Simulation summary

Task: estimate the DFT-r2SCAN result for the vacancy-germanium pair (V_{Al}–Ge_{Al}) in wurtzite aluminium nitride [P6_3mc] (ground-state structure at each charge state q) (remark: not checked against measurements).
Answer: relaxation volume of the defect with charge 0 3.6 Å3, slope of the defect formation energy versus biaxial strain in the (001) plane (tensile positive) for charge state 0 -82 meV/%, strain derivative of the defect formation energy for uniaxial stress along [100] (tensile strain positive), charge state 0, minimum over defect orientations -40 meV/% and strain derivative of the defect formation energy for uniaxial stress along [100] (tensile strain positive), charge state 0, maximum over defect orientations -9 meV/%